DFT results

Task: estimate the r2SCAN result for AgZrTeO6 [C2/c].
Answer: electric field gradient V_zz at Ag -6.63 ×10²¹ V/m², EFG asymmetry parameter η at the Ag site 0.59, electric field gradient V_zz at Zr 14.0 ×10²¹ V/m², EFG asymmetry parameter η at the Zr site 0.48, magnitude of C_Q(Zr) 59.6 MHz and highest Zr NQR frequency 17.2 MHz